Relaxed structures from a DFT study of interstitial O at the Ga core of the Lomer edge dislocation in GaAs (F-43m)

They can include metastable forms and reference structures, such as a clean host or a free molecule. Learned potentials proposed many of the starting structures, and made any amorphous part.

The defect in the dipole's cell (As280Ga280O, charge +1, net moment 1 μB), relaxed in r2SCAN:
561
Lattice="19.9079 -20.1493 -2.0116 19.9108 20.1493 1.9971 0 0 16.0337" pbc="T T T"
Ga 19.918 -18.003 -0.001
As 22.001 -16.553 0.002
As 18.048 -16.507 -0.007
Ga 24.405 -12.267 0.01
Ga 20.424 -12.243 -0.006
Ga 16.535 -12.136 -0.012
Ga 12.625 -11.973 -0.013
As 22.435 -10.804 -0.003
As 26.472 -10.848 0.019
As 10.611 -10.666 -0.013
As 14.63 -10.67 -0.017
As 18.52 -10.747 -0.013
Ga 8.627 -6.673 -0.005
Ga 12.634 -6.684 -0.022
Ga 16.521 -6.565 -0.022
Ga 20.401 -6.498 -0.014
Ga 24.393 -6.471 -0.004
Ga 28.477 -6.384 0.002
Ga 32.58 -6.391 0
As 10.634 -5.384 -0.011
As 6.734 -5.205 -0.008
As 14.525 -5.218 -0.03
As 18.401 -5.068 -0.027
As 22.342 -5.037 -0.011
As 26.373 -4.98 -0.005
As 34.689 -4.985 -0.005
As 30.531 -4.862 -0.003
Ga 8.82 -1.346 -0.019
Ga 5.441 -0.81 0.021
Ga 19.786 -0.776 -0.017
Ga 1.49 -0.748 0.008
Ga 23.773 -0.708 -0.012
Ga 37.298 -0.704 -0.009
Ga 27.839 -0.625 -0.009
Ga 33.222 -0.623 -0.009
Ga 10.705 -3.955 1.897
As 12.519 -2.391 1.948
Ga 12.675 2.004 1.875
As 19.533 -19.404 2.003
Ga 18.272 -15.092 1.997
Ga 22.229 -15.132 2.007
As 20.305 -13.665 1.998
As 24.309 -13.718 2.014
As 16.461 -13.512 1.993
Ga 18.531 -9.358 1.991
Ga 22.456 -9.367 2.003
Ga 26.488 -9.373 2.023
Ga 10.617 -9.324 1.989
Ga 14.628 -9.33 1.989
As 8.61 -8.003 1.999
As 12.627 -8.01 1.988
As 16.579 -7.93 1.983
As 20.478 -7.907 1.994
As 24.459 -7.92 2.007
As 28.513 -7.878 2.01
Ga 6.826 -3.853 1.999
Ga 14.428 -3.849 1.97
Ga 18.22 -3.657 1.979
Ga 22.165 -3.608 1.994
Ga 26.241 -3.526 1.999
Ga 34.822 -3.53 2
Ga 30.532 -3.369 2.002
As 5.101 -2.206 2.025
As 16.19 -2.247 1.953
As 20.094 -2.166 1.993
As 24.087 -2.124 1.995
As 36.979 -2.124 1.996
As 28.238 -2.026 1.998
As 32.824 -2.028 1.997
Ga 4.003 2.114 2.026
Ga 17.142 2.058 1.971
Ga 21.186 2.137 1.984
Ga 25.128 2.205 1.992
Ga 35.904 2.206 1.991
Ga 28.785 2.684 1.989
Ga 32.25 2.685 1.99
As 14.867 3.357 1.965
As 6.166 3.506 2.034
As 19.064 3.561 1.983
As 23.061 3.637 1.991
As 26.763 3.938 1.99
As 34.269 3.938 1.988
As 30.517 4.282 1.988
Ga 12.61 7.693 2.012
Ga 16.694 7.841 2.002
Ga 20.699 7.897 1.996
Ga 24.596 8.016 1.992
Ga 28.507 8.177 1.988
As 10.604 9.241 2.023
As 14.614 9.241 2.01
As 18.675 9.319 2.003
As 22.607 9.399 1.995
As 26.503 9.484 1.991
Ga 24.639 13.596 1.992
Ga 16.755 13.666 2.007
Ga 20.762 13.665 2.002
As 18.813 15.114 2.003
As 22.776 15.113 2.002
As 8.824 -2.505 2.054
Ga 8.122 2 2.096
Ga 8.548 7.78 2.055
As 10.414 3.296 2.151
As 10.649 -5.275 3.942
Ga 15.669 -0.801 3.92
As 13.439 0.607 3.882
Ga 19.933 -18.002 4.006
As 22.024 -16.561 4.008
As 18.059 -16.509 4.001
Ga 24.417 -12.273 4.019
Ga 20.428 -12.245 4.002
Ga 16.536 -12.138 3.996
Ga 12.623 -11.973 3.995
As 26.486 -10.858 4.032
As 18.521 -10.751 3.994
As 22.442 -10.81 4.005
As 10.61 -10.663 3.994
As 14.629 -10.673 3.993
Ga 8.667 -6.618 3.972
Ga 12.597 -6.649 3.978
Ga 16.504 -6.555 3.979
Ga 20.385 -6.484 3.994
Ga 24.383 -6.463 4.008
Ga 28.476 -6.384 4.014
Ga 32.581 -6.392 4.012
As 6.733 -5.203 4.006
As 14.508 -5.208 3.975
As 18.377 -5.051 3.984
As 22.33 -5.029 4.001
As 26.368 -4.979 4.005
As 34.689 -4.986 4.006
As 30.53 -4.863 4.008
Ga 9.417 -1.159 4.043
Ga 11.851 -1.183 4.006
Ga 5.527 -0.808 4.033
Ga 19.705 -0.75 3.987
Ga 1.516 -0.744 4.017
Ga 23.738 -0.702 3.995
Ga 37.306 -0.703 4
Ga 27.825 -0.623 3.999
Ga 33.223 -0.623 4
As 7.718 0.553 4.044
As 3.65 0.702 4.022
As 17.557 0.692 3.986
As 21.592 0.745 3.992
As 25.627 0.819 3.997
As 35.416 0.817 3.996
As 29.277 1.348 3.995
As 31.763 1.345 3.994
Ga 14.778 4.847 3.977
Ga 6.359 4.942 4.045
Ga 18.867 4.993 3.987
Ga 22.845 5.055 3.995
Ga 26.673 5.31 3.994
Ga 34.361 5.31 3.992
Ga 30.518 5.581 3.992
As 12.621 6.211 4.036
As 16.754 6.365 3.99
As 20.799 6.467 3.995
As 24.659 6.637 3.995
As 28.509 6.843 3.992
As 32.525 6.843 3.989
Ga 10.614 10.741 4.028
Ga 14.632 10.735 4.015
Ga 18.677 10.766 4.007
Ga 22.609 10.793 3.999
Ga 26.515 10.827 3.997
As 16.668 12.204 4.011
As 20.66 12.241 4.006
As 24.564 12.228 3.997
As 12.628 12.263 4.019
Ga 18.995 16.543 4.01
Ga 22.961 16.517 4.012
As 21.075 17.997 4.011
Ga 10.513 4.754 4.131
As 8.505 6.292 4.072
As 16.108 -2.198 5.938
As 19.539 -19.404 6.01
Ga 18.279 -15.093 6.004
Ga 22.244 -15.137 6.011
As 20.316 -13.671 6.003
As 24.334 -13.735 6.015
As 16.466 -13.515 6
Ga 18.524 -9.354 5.992
Ga 22.454 -9.365 6.003
Ga 26.488 -9.374 6.026
Ga 10.611 -9.314 5.993
Ga 14.616 -9.318 5.988
As 8.62 -7.972 5.98
As 12.614 -7.993 5.982
As 16.571 -7.925 5.982
As 20.473 -7.907 5.992
As 24.457 -7.92 6.012
As 28.515 -7.882 6.02
Ga 10.622 -3.999 5.99
Ga 14.395 -3.851 5.981
Ga 6.841 -3.837 6.011
Ga 18.166 -3.619 5.969
Ga 22.14 -3.596 5.999
Ga 26.23 -3.522 6.006
Ga 34.822 -3.529 6.008
Ga 30.528 -3.368 6.009
As 8.792 -2.487 6.007
As 12.45 -2.49 5.987
As 5.104 -2.205 6.028
As 20.057 -2.149 5.993
As 24.068 -2.119 6.001
As 36.98 -2.122 6.004
As 28.23 -2.025 6.004
As 32.823 -2.027 6.005
Ga 8.172 1.942 6.05
Ga 13.038 1.918 5.976
Ga 4.034 2.107 6.027
Ga 17.181 2.093 5.997
Ga 21.196 2.144 5.998
Ga 25.131 2.207 6.001
Ga 35.911 2.206 5.999
Ga 28.788 2.685 5.999
Ga 32.252 2.683 5.997
As 6.218 3.48 6.033
As 14.987 3.455 6.013
As 19.098 3.578 5.996
As 23.07 3.64 6
As 26.767 3.938 5.999
As 34.273 3.936 5.996
As 30.521 4.282 5.997
Ga 12.626 7.71 6.039
Ga 16.691 7.829 6.004
Ga 20.697 7.893 6.001
Ga 24.594 8.015 6
Ga 28.507 8.178 5.995
As 10.61 9.239 6.038
As 14.624 9.248 6.025
As 18.671 9.311 6.006
As 22.605 9.398 6.002
As 26.502 9.482 5.999
Ga 24.644 13.597 6
Ga 16.754 13.663 6.018
Ga 20.759 13.661 6.014
As 18.811 15.111 6.014
As 22.774 15.108 6.015
As 10.585 3.133 6.057
Ga 8.565 7.76 6.072
Ga 19.933 -18.003 8.013
As 22.025 -16.561 8.015
As 18.06 -16.509 8.009
Ga 24.419 -12.275 8.011
Ga 20.427 -12.245 8.002
Ga 16.532 -12.133 7.999
Ga 12.622 -11.968 8
As 26.495 -10.873 8.019
As 18.521 -10.751 7.994
As 22.445 -10.814 8
As 10.609 -10.657 7.997
As 14.626 -10.665 7.992
Ga 8.635 -6.653 8.002
Ga 12.594 -6.66 7.991
Ga 16.502 -6.561 7.987
Ga 20.382 -6.482 7.986
Ga 24.381 -6.463 8.011
Ga 28.474 -6.383 8.018
Ga 32.581 -6.39 8.019
As 10.616 -5.336 7.996
As 6.733 -5.197 8.018
As 14.506 -5.221 7.979
As 18.37 -5.05 7.962
As 22.326 -5.028 8.002
As 26.365 -4.978 8.01
As 34.689 -4.985 8.013
As 30.529 -4.861 8.014
Ga 9.403 -1.21 8.014
Ga 11.838 -1.219 7.996
Ga 5.542 -0.806 8.03
Ga 15.694 -0.828 7.958
Ga 1.524 -0.742 8.023
Ga 19.71 -0.749 7.999
Ga 23.742 -0.701 8.005
Ga 37.31 -0.702 8.007
Ga 27.827 -0.622 8.007
Ga 33.225 -0.622 8.008
As 7.74 0.545 8.04
As 13.493 0.532 8.003
As 3.66 0.701 8.027
As 17.571 0.685 7.995
As 21.6 0.742 8.001
As 25.631 0.819 8.005
As 35.42 0.818 8.004
As 29.28 1.347 8.003
As 31.766 1.346 8.002
Ga 6.391 4.921 8.039
Ga 14.826 4.895 8.026
Ga 18.89 4.997 8.007
Ga 22.855 5.056 8.006
Ga 26.679 5.312 8.002
Ga 34.363 5.309 7.999
Ga 30.521 5.581 8
As 12.646 6.193 8.044
As 16.792 6.39 8.021
As 20.814 6.474 8.008
As 24.666 6.64 8.005
As 28.513 6.845 8
As 32.528 6.843 7.996
Ga 10.619 10.735 8.042
Ga 14.637 10.731 8.034
Ga 18.671 10.752 8.02
Ga 22.612 10.796 8.006
Ga 26.528 10.846 7.991
As 16.67 12.201 8.024
As 20.656 12.233 8.016
As 24.567 12.233 8.007
As 12.631 12.259 8.031
Ga 18.997 16.545 8.017
Ga 22.966 16.525 8.018
As 21.077 17.999 8.017
Ga 10.607 4.623 8.08
As 8.571 6.217 8.053
As 16.169 -2.26 9.926
As 19.533 -19.406 10.016
Ga 18.271 -15.091 10.01
Ga 22.226 -15.133 10.015
As 20.304 -13.663 10.009
As 24.309 -13.72 10.016
As 16.461 -13.509 10.005
Ga 18.532 -9.363 9.997
Ga 22.462 -9.375 10
Ga 26.493 -9.383 10.019
Ga 10.61 -9.321 10.004
Ga 14.62 -9.325 9.999
As 8.613 -7.987 10.014
As 12.616 -8.005 9.994
As 16.579 -7.938 9.986
As 20.484 -7.919 9.982
As 24.463 -7.926 10.011
As 28.514 -7.882 10.021
Ga 10.622 -4.005 10.005
Ga 14.409 -3.865 9.983
Ga 6.854 -3.826 10.021
Ga 18.212 -3.658 9.966
Ga 22.157 -3.604 10.006
Ga 26.238 -3.524 10.013
Ga 34.824 -3.528 10.016
Ga 30.531 -3.367 10.016
As 8.808 -2.472 10.032
As 12.46 -2.512 9.984
As 5.109 -2.203 10.03
As 20.082 -2.162 9.996
As 24.082 -2.123 10.007
As 36.982 -2.122 10.011
As 28.237 -2.026 10.011
As 32.825 -2.027 10.012
Ga 8.173 1.929 10.047
Ga 4.034 2.106 10.03
Ga 17.223 2.068 10.015
Ga 21.215 2.138 10.009
Ga 25.141 2.206 10.01
Ga 35.913 2.207 10.007
Ga 28.793 2.685 10.007
Ga 32.257 2.684 10.005
As 15.031 3.438 10.028
As 6.221 3.474 10.038
As 19.12 3.575 10.011
As 23.082 3.64 10.009
As 26.774 3.94 10.006
As 34.276 3.938 10.004
As 30.525 4.282 10.005
Ga 8.576 7.732 10.045
Ga 16.692 7.817 10.047
Ga 20.706 7.899 10.013
Ga 24.605 8.027 10.005
Ga 28.508 8.182 10.001
As 10.617 9.22 10.047
As 14.622 9.233 10.043
As 18.672 9.306 10.031
As 22.612 9.404 10.011
As 26.512 9.5 10
Ga 24.647 13.604 10.013
Ga 16.756 13.665 10.026
Ga 20.762 13.664 10.018
As 18.813 15.113 10.021
As 22.775 15.111 10.019
Ga 13.122 1.876 10.07
As 10.615 3.082 10.085
Ga 12.63 7.675 10.063
As 18.418 -5.101 11.949
Ga 15.803 -0.91 11.931
Ga 19.904 -18.003 12.02
As 18.04 -16.505 12.016
As 21.973 -16.55 12.022
Ga 24.41 -12.273 12.022
Ga 20.425 -12.244 12.014
Ga 16.535 -12.136 12.009
Ga 12.624 -11.971 12.011
As 26.483 -10.864 12.026
As 22.439 -10.807 12.013
As 10.61 -10.661 12.01
As 14.63 -10.67 12.004
As 18.521 -10.748 12.008
Ga 12.601 -6.671 12
Ga 8.652 -6.646 12.024
Ga 16.524 -6.58 11.991
Ga 20.417 -6.517 11.984
Ga 24.395 -6.471 12.015
Ga 28.478 -6.385 12.023
Ga 32.581 -6.391 12.025
As 10.636 -5.321 12.026
As 6.737 -5.203 12.018
As 14.524 -5.248 11.973
As 22.344 -5.039 12.007
As 26.374 -4.981 12.017
As 34.689 -4.985 12.02
As 30.531 -4.862 12.021
Ga 11.915 -1.219 11.986
Ga 9.466 -1.123 11.987
Ga 5.537 -0.804 12.027
Ga 19.755 -0.768 12.006
Ga 1.518 -0.744 12.028
Ga 23.764 -0.707 12.012
Ga 37.308 -0.703 12.014
Ga 27.837 -0.625 12.015
Ga 33.225 -0.623 12.015
As 3.649 0.698 12.032
As 17.634 0.656 12.006
As 21.633 0.734 12.008
As 25.648 0.817 12.013
As 35.418 0.817 12.011
As 29.286 1.347 12.011
As 31.77 1.347 12.011
Ga 6.353 4.933 12.032
Ga 18.898 4.995 12.018
Ga 22.862 5.058 12.012
Ga 26.682 5.314 12.009
Ga 34.361 5.313 12.006
Ga 30.521 5.584 12.008
As 20.819 6.477 12.014
As 24.671 6.645 12.007
As 28.515 6.849 12.006
As 32.527 6.848 12.003
Ga 10.615 10.736 12.041
Ga 14.634 10.733 12.04
Ga 18.679 10.765 12.027
Ga 22.613 10.796 12.018
Ga 26.522 10.837 12.013
As 16.669 12.203 12.031
As 20.662 12.241 12.023
As 24.567 12.232 12.016
As 12.629 12.259 12.035
Ga 18.999 16.546 12.024
Ga 22.97 16.526 12.022
As 21.079 17.999 12.022
As 13.672 0.428 12.054
As 7.721 0.554 12.056
Ga 10.547 4.633 12.068
Ga 14.814 4.783 12.087
As 12.64 6.145 12.077
As 8.531 6.234 12.051
As 16.767 6.342 12.059
As 8.847 -2.507 13.948
As 16.286 -2.37 13.875
As 19.515 -19.403 14.027
Ga 18.267 -15.092 14.021
Ga 22.216 -15.132 14.029
As 20.297 -13.661 14.022
As 24.291 -13.711 14.036
As 16.459 -13.51 14.017
Ga 18.534 -9.359 14.013
Ga 22.458 -9.37 14.02
Ga 26.491 -9.38 14.033
Ga 10.616 -9.325 14.017
Ga 14.631 -9.33 14.009
As 8.611 -8.001 14.018
As 12.627 -8.013 14.004
As 16.582 -7.931 14.007
As 20.482 -7.909 14.009
As 24.463 -7.925 14.023
As 28.512 -7.879 14.03
Ga 14.463 -3.896 13.97
Ga 6.837 -3.845 14.022
Ga 18.295 -3.734 13.952
Ga 22.183 -3.613 14.014
Ga 26.25 -3.527 14.021
Ga 34.824 -3.529 14.024
Ga 30.534 -3.368 14.025
As 12.508 -2.527 13.976
As 5.111 -2.2 14.034
As 20.117 -2.18 14.006
As 24.101 -2.126 14.017
As 36.981 -2.123 14.02
As 28.245 -2.027 14.021
As 32.826 -2.027 14.021
Ga 8.011 2.013 14.032
Ga 3.963 2.113 14.032
Ga 17.324 2.064 14.018
Ga 21.255 2.134 14.014
Ga 25.157 2.205 14.018
Ga 35.901 2.206 14.015
Ga 28.798 2.686 14.014
Ga 32.255 2.685 14.014
As 6.087 3.516 14.044
As 19.185 3.582 14.017
As 23.107 3.644 14.016
As 26.782 3.942 14.014
As 34.27 3.94 14.012
As 30.526 4.285 14.013
Ga 8.562 7.752 14.045
Ga 16.696 7.837 14.036
Ga 20.701 7.896 14.022
Ga 24.597 8.016 14.016
Ga 28.508 8.179 14.012
As 10.607 9.231 14.046
As 14.615 9.237 14.042
As 18.675 9.316 14.029
As 22.608 9.4 14.02
As 26.504 9.484 14.013
Ga 24.645 13.599 14.022
Ga 16.756 13.667 14.032
Ga 20.764 13.667 14.027
As 18.814 15.114 14.028
As 22.779 15.113 14.025
Ga 10.676 -4.027 14.069
As 15.121 3.308 14.121
Ga 12.613 7.685 14.059
As 10.227 3.226 14.158
Ga 13.705 1.281 14.39
O 14.366 -0.175 15.563
As 11.677 1.188 15.742
Ga 12.687 -1.078 15.912
Ga 16.007 -1.024 15.861
As 3.596 0.719 16.047
As 17.687 0.663 16.014
As 21.648 0.736 16.019
As 25.652 0.819 16.024
As 35.411 0.818 16.021
As 29.284 1.348 16.02
As 31.767 1.348 16.019
Ga 18.885 4.996 16.023
Ga 22.854 5.055 16.021
Ga 26.677 5.311 16.019
Ga 34.359 5.311 16.016
Ga 30.519 5.582 16.018
As 12.607 6.164 16.05
As 16.775 6.38 16.034
As 20.811 6.473 16.027
As 24.665 6.639 16.021
As 28.512 6.845 16.017
As 32.526 6.846 16.014
Ga 10.61 10.74 16.047
Ga 14.632 10.735 16.042
Ga 18.676 10.766 16.033
Ga 22.609 10.793 16.025
Ga 26.516 10.827 16.019
As 16.668 12.205 16.036
As 20.661 12.242 16.03
As 24.564 12.227 16.023
As 12.627 12.261 16.042
Ga 18.999 16.545 16.032
Ga 22.969 16.522 16.03
As 21.08 17.999 16.03
As 7.6 0.665 16.072
Ga 10.429 4.74 16.127
Ga 14.824 4.85 16.054
Ga 6.33 4.942 16.059
As 8.47 6.307 16.083
